formula  space group  method  remark  formation energy [eV per atom]
Bi1 Ca1 Te3  C2/m, No. 12  PET-OMAD-S (machine-learned potential)  doubtful: it relaxed to a cell whose proportions differ from the given one's by over 8%  -0.60
tetragonal scheelite lutetium orthoniobate  -  DFT-r2SCAN  -  -3.48